{"compound": "Y3AuO6", "space_group": "P-1", "method": "r²SCAN", "u_rms(O) along a at 298 K [Å]": 0.079, "√⟨u_b²⟩ of O at 298 K [Å]": 0.075, "root-mean-square displacement of oxygen along the c axis at 298 K [Å]": 0.081}
{"compound": "LaAsS", "space_group": "Pnma", "method": "r²SCAN", "u_rms(S) along a at 298 K [Å]": 0.088, "√⟨u_b²⟩ of S at 298 K [Å]": 0.080, "root-mean-square displacement of sulfur along the c axis at 298 K [Å]": 0.082}